First-principles data

[SevenNet-0 (machine-learned potential)] Ga₃AlP₂Sb₂ (space group Pmm2): Hill shear modulus = 20.43 GPa, isotropic Young's modulus in the Voigt–Reuss–Hill (VRH) scheme = 54.66 GPa
[r²SCAN] potassium scandium titanium oxide KScTi₂O₆ (space group Fm3̄m): electron band mass = 0.62 m_e
[PET-OMat-S (machine-learned potential)] Pt-Al compound Pt₂Al₉ (space group P2₁/c), +2.25% biaxial strain parallel to (001): energy relative to the unstrained structure = 10.12 meV per atom, average in-plane stress (tensile positive) = 4.181 GPa
[GGA-PBEsol] Pb2P2S7 (space group C2), -0.5% uniaxial strain along [001]: cell parameter a = 11.79 angstrom, lattice parameter b = 6.140 angstrom, c lattice constant = 7.563 angstrom, volumetric mass density = 4.433 g/cm^3, average nearest-neighbor distance = 2.187 angstrom, shortest bond length from P to its first coordination sphere = 1.996 angstrom
[LDA] Ta-Al compound TaAl₂ (space group Cmmm): DOS within ~0.2 eV of E_F = 0.443 states/eV per atom
[r2SCAN+D3(BJ)] Ag₅PS₄I₂ (space group Amm2) (remark: without LO-TO splitting): highest-frequency Γ mode without LO–TO splitting = 512 cm^-1
[PBE+D3(BJ)] Ru₂Br₃I₃ (space group Amm2), +1.2% biaxial strain parallel to (100): atomic volume = 29 A^3/atom
[GFN1-xTB (tight binding)] tin silicide SnSi₂ (space group P3̄m1): atomic volume = 25 A^3/atom
[r²SCAN] Sc5InN6 (space group P2/m): compression modulus = 208 GPa
[WC] modified-fluorite ruthenium dioxide, at a pressure of 3 GPa: DOS within ~0.4 eV of E_F = 0.478 states/eV per atom
[GGA-PBE] Mn-Fe-Ni compound MnFe₂Ni₉ (space group Cmmm), -1.5% biaxial strain parallel to (001): magnetic moment = 1.2 Bohr magnetons per atom
[LDA] Mn-Co-Ni compound MnCo₄Ni₃ (space group P4̄m2), ε_[001] = +1%, uniaxial: calculated energy band gap = 0.0 eV
[r²SCAN] CrGeTe3, sheet, -2.4% biaxial strain in its plane: magnetic moment = 0.6 Bohr magnetons per atom
[PBE+D3(BJ)] BiVP2Br2 (space group P-6m2): volumetric mass density = 5.613 g/cm^3, average nearest-neighbor distance = 2.672 angstrom, cell parameter a = 3.627 angstrom, c lattice constant = 12.51 angstrom, average of the 6 shortest interatomic distances from the Bi site = 3.055 angstrom
[PET-OMAD-S (machine-learned potential)] TiSiTaC3 (space group C222): Hill shear modulus = 67.24 GPa, isotropic Young's modulus in the Voigt–Reuss–Hill (VRH) scheme = 180.7 GPa, highest Gamma-point phonon wavenumber of the calculated cell = 768.1 cm^-1, energy per atom referenced to the Imm2 atomic arrangement = 5.995 meV per atom, Poisson's ratio (Voigt–Reuss–Hill average) = 0.344, polycrystalline P-wave velocity = 6.576 km s⁻¹
[GGA-PBEsol] InBSb₂ (space group P4̄m2), ε_[001] = +1.5%, uniaxial: energy relative to the unstrained structure = 1.258 meV per atom, uniaxial stress (tension positive) = 1.067 GPa
[vdW-DF] barium hafnium titanium oxide Ba₂HfTiO₆ (space group P4/mmm), at a pressure of 8 GPa (remark: doubtful): hole effective mass (harmonic mean over directions) = 1.294 m_e
[GGA-PBEsol] Ge₂SiN₄ (space group Cc), [010] axis strained by -3%, remaining dimensions unchanged: energy relative to the unstrained structure = 12.48 meV per atom, uniaxial stress (tension positive) = -12.56 GPa
[PET-OMat-S (machine-learned potential)] scandium lutetium oxide ScLuO₃ (space group P3m1), ε_[11̄00] = -1%, uniaxial: atomic volume = 12 A^3/atom
[LDA] Mg₃SeTe₂ (space group I4̄m2): hole effective mass (harmonic mean over directions) = 0.430 m_e, Hill shear modulus = 13.30 GPa, isotropic Young's modulus in the Voigt–Reuss–Hill (VRH) scheme = 36.11 GPa, second-order elastic constant C11 = 64.87 GPa, second-order elastic constant C12 = 27.40 GPa
[LDA] Ag-Cd compound Ag₇Cd (space group Cmmm), +2% biaxial strain parallel to (010) (remark: doubtful): energy relative to the unstrained structure = 3.949 meV per atom
[GGA-PBEsol] ScSbSeTe₂ (space group Cm): atomic volume = 28 A^3/atom
[GGA-PBE] lanthanum platinum silicide La₂PtSi₆ (space group Amm2), -2.4% biaxial strain parallel to (001): calculated energy band gap = 0.0 eV
[GGA-PBE] LiTl2Bi3Se6 (space group C2/m): atomic volume = 29 A^3/atom